Simulation summary

Task: estimate the DFT-PBEsol result for ordered Hg0.5Zn0.5S0.5Se0.5 (Pm).
Answer: volume per atom 23.7 A^3/atom

Q: What does r2SCAN+D4 give for the (010) facet of Cl2 H3 Rb5 (C2/m) (6.5 Å slab) (remark: doubtful: the cells may differ in a second way, such as a distortion that only some of them made, so their differences needn't come from the stated change)?
A: The VBM depth below vacuum is 3.60 eV.

Q: What does DFT-r2SCAN give for Cu1 Rh3 Zn2 (Cmmm)?
A: The density of electronic states g(E) within roughly 0.4 eV on either side of the Fermi level is 1.079 states/eV per atom.

Q: What does DFT-PBEsol give for Ni_Ga in Al3 Ga2 In1 P6 (P-4m2) (1 out of 4)?
A: The calculated maximum bandgap in the neighbourhood of the Fermi energy is 0.702 eV and the calculated occupied-unoccupied gap is 0.000 eV.